Simulation summary

When SiH3 adsorbed on Ni/Si-terminated NiSi(111) precovered with 0.6 iPr-dad per nm² (1.54 nm² cell, iPr-dad: 1,4-diisopropyl-1,4-diazabutadiene) is calculated with r2SCAN+rVV10//rev-vdW-DF2 (remark: the same calculation in rev-vdW-DF2 missed its lab check on clean surfaces), the formation energy with SiH4(g) and H2(g) as reference states is -1.00 eV. When RhH(PF3)3/RhAl(110) with mixed Al/Rh termination is calculated with r2SCAN+rVV10//rev-vdW-DF2 (remark: the same calculation in rev-vdW-DF2 missed its lab check; some starts fell apart, so it may be short-lived), the reaction energy to form it from solid rhodium and gaseous HF, PH3 and H2 is -9.11 eV.